Task: estimate the r2SCAN result for InZrSc2 (I-4m2).
Answer: volume 23 Å³/atom